With r2SCAN, we obtain for Au substituting for Co in TiVMoCo in P4mm (1 in 8) a density of states within about 0.4 eV of the Fermi energy of 0.902 states/eV per atom.
Calculations on IrAgCu6 in P4/mmm with PBEsol yield a density of states within about 0.4 eV of the Fermi energy of 0.622 states/eV per atom.
With PBEsol+DMFT, we obtain for the Ge_As defect in a sheet of MnAsS4 (1-in-6 replacement) a largest screened d-shell local moment in the paramagnetic phase of 2.567 μ_B and a maximum short-time (τ = 0) d-shell moment of 2.917 μ_B.
With PBEsol, we obtain for the Nb_Al defect (site 3 of 3) in orthorhombic Al4CO4 in Cmc21, orthorhombic (with 4.17% niobium) a calculated largest energy gap near the Fermi level of 2.259 eV and a calculated electronic gap between occupied and empty levels of 0.459 eV.
Calculations on the (010) surface of BaScAuSe3 in P21/m (8.1 Å film) with PBEsol yield a surface energy σ of 0.53 J/m².
Calculations on the neutral V_S defect in cubic PdPS in P213, cubic (24-site supercell, all Δμ = 0 relative to the elemental phases) with SOGGA11 (remark: doubtful: it includes the strain energy of another functional's geometry) yield a defect formation enthalpy ΔH_f of 1.70 eV.
With PBEsol, we obtain for the W_Nb defect in tetragonal ordered Ta2.5Nb0.5Rh in P-4m2, tetragonal (1-in-4 replacement) a density of states within about 0.4 eV of the Fermi energy of 0.738 states/eV per atom.
Calculations on orthorhombic Ba3HfTi2O9 in Amm2, orthorhombic with PBEsol yield an enthalpy of formation of -3.34 eV per atom.
Calculations on a tetragonal Sr2CoPtO6(100) slab in I4/m, tetragonal (d_slab = 7.9 Å) with HSE06 (remark: doubtful: the run may have ended in a false, metastable or unconverged electronic or spin state) yield a calculated energy band gap of 0.00 eV.
With r2SCAN-L, we obtain for monoclinic MgSn2 in C2/m, monoclinic a calculated energy band gap of 0.00 eV.
With PBEsol, we obtain for Ca2Cu2CoO2S2 in I4/mmm (remark: doubtful) a net magnetic moment μ of 0.19 μB per atom.
With optB88-vdW, we obtain for a (101) film of TaRu3Ge2 (about 11 Å thick (on the ordered crystal's own axes), with Pd for the outermost Ru) a work function Φ of 4.95 eV.
With LDA, we obtain for the neutral V_Rh defect in tetragonal YZnRhGe2 in I-4m2, tetragonal (supercell of 25 atoms) a density of states within about 0.4 eV of the Fermi energy of 0.398 states/eV per atom.
Calculations on the B_Ge defect in orthorhombic SrCu2GeSe4 in Ama2, orthorhombic (1-in-4 replacement) with r2SCAN yield a ΔE_sub of 0.88 eV.
With SOGGA11, we obtain for the Au_Ir defect in tetragonal ScIr2In in P4/mmm, tetragonal (1-in-16 replacement) (remark: doubtful: it includes the strain energy of another functional's geometry) a ΔE_sub of 0.27 eV.
With r2SCAN+D3(BJ), we obtain for a two-dimensional structure of monoclinic Sn2PtS6 in C2/m, monoclinic (thickness of 2 layers) a cleavage energy E_cl of 0.33 J/m².
Calculations on the S_P defect (site 3 of 8) in rhombohedral ordered In0.125Ga0.875P in R3m, rhombohedral (1-in-24 replacement) with PBEsol yield a ΔE_sub of 0.53 eV.
Calculations on the (11-20) surface of NaCrSe2 in R3m (7.4 Å film) with rMS-RPBEl yield a valence band maximum below the vacuum level of 4.30 eV.
With PBEsol, we obtain for orthorhombic Lu2AuCu in Pmc21, orthorhombic an enthalpy of formation of -0.55 eV per atom.
Calculations on an orthorhombic ordered Ta0.5Nb0.5Au(010) slab in Cmm2, orthorhombic (d_slab = 4.2 Å) with MS-B86bl (remark: doubtful: it includes the strain energy of another functional's geometry) yield a surface energy σ of 1.75 J/m².
With PBEsol, we obtain for Si substituting for Al (site 2 of 3) in Sr2AuAg3Al4 in C222 (1 in 12) a density of states within about 0.4 eV of the Fermi energy of 0.454 states/eV per atom.
With HSE06, we obtain for the Cd_Ga defect in tetragonal Hf4ZnGa in P4/mcc, tetragonal (1-in-4 replacement) a density of states within about 0.4 eV of the Fermi energy of 0.665 states/eV per atom.
Calculations on the neutral B_i defect in tetragonal Nb2Cr in I4/mmm, tetragonal (27-atom simulation cell, Nb-rich chemical potentials) with LDA (remark: doubtful: it includes the strain energy of another functional's geometry) yield a defect formation enthalpy ΔH_f of -0.29 eV.
With HISS, we obtain for LaAgSeTe in R-3m a calculated lowest direct band-gap energy E_dir of 2.633 eV and a hole effective mass (harmonic mean over directions) of 0.671 m_e.